Simulation summary

rhombohedral Ca4PdAu2Ag (space group R-3m); r²SCAN; cell parameter a: 5.095 Å; lattice parameter c: 24.88 Å
beta′-molybdic anhydride, selenium substitutional on molybdenum (site 2 of 2), 1 out of 8; r²SCAN; cell parameter a: 7.065 Å; lattice parameter b: 7.638 Å; lattice parameter c: 10.39 Å; mean dopant–neighbour distance over the 4 closest atoms: 1.674 Å; atomic volume change ΔΩ/Ω0: -0.773 %
RbPdF6, (11-20) film, about 8 Å thick (on the ordered crystal's own axes), with Cl for the outermost F; PBEsol; mean nearest-neighbour distance: 2.109 Å; separation of the outermost nuclei along the surface normal: 7.851 Å; distance from a substituent to the closest unsubstituted atom of the slab: 2.246 Å
trigonal TiWP2 (space group P-3m1), (11-20)-oriented surface, 11.2-Å-thick slab; optB86b-vdW; average DOS within approximately ±0.2 eV of the Fermi level: 0.709 states/eV per atom
monoclinic NaMoO3F (space group P21/m), (010)-oriented surface, 7.4-Å-thick slab; PBEsol; computed band-gap energy: 3.17 eV
monoclinic Na2TlInS4 (space group P2/m), cadmium substitutional on thallium, 1 out of 4; WC (remark: doubtful: it includes the strain energy of another functional's geometry); substitutional energy: -0.10 eV
hexagonal Mg3Ir2RhIn3 (space group P-62m), (10-10)-oriented surface, 19.9-Å-thick slab; HISS; computed band-gap energy: 0.00 eV
tetragonal YGeS (space group I4/mmm), (100)-oriented surface, 3.7-Å-thick slab; LDA (remark: doubtful: it includes the strain energy of another functional's geometry); surface energy σ: 1.03 J m-2
ZrNbFe2AsP (space group Pmn21); PET-OMat-S (machine-learned potential); Hill shear modulus: 98.00 GPa; Young's modulus (Voigt–Reuss–Hill average): 252.8 GPa; highest Gamma-point phonon wavenumber of the calculated cell: 383.1 cm⁻¹; ΔE_mix vs. Pmn21 ZrNbFe2P2 and Pmn21 ZrNbFe2As2: 8.405 meV per atom; isotropic Poisson ratio (VRH): 0.290; speed of sound (longitudinal, polycrystalline): 6.465 km s⁻¹
tetragonal Ca2Ag (space group I4/mcm); r2SCAN+SOC; computed band-gap energy: 0.00 eV
cubic LaYAgZn (space group F-43m), (110)-oriented surface, 15.5-Å-thick slab; HSEsol (remark: doubtful: it includes the strain energy of another functional's geometry); surface energy σ: 1.00 J m-2
rhombohedral La4Zn3Ga (space group R-3m); PBEsol; ΔHf: -0.35 eV atom⁻¹
trigonal HfZr2C3 (space group P-3m1), (10-10)-oriented surface, 8.5-Å-thick slab; r²SCAN; mean nearest-neighbour distance: 2.189 Å; slab thickness d between the centres of the outermost atoms: 7.250 Å; minimum distance between any two atoms: 2.137 Å
hexagonal TiNb2C (space group P63/mmc), (10-10)-oriented surface, 5.3-Å-thick slab; HSE06; computed band-gap energy: 0.00 eV
monoclinic W3S4Te2 (space group Cm), freestanding sheet, 1 monolayer; HSE06+D3(BJ) (remark: doubtful); VBM depth below vacuum: 5.01 eV
HfSn2S3Se3, neutral tin on the selenium site (next to 2 Hf and 1 Sn) in a sheet, supercell of 27 atoms; PBEsol (remark: doubtful); EA: 5.28 eV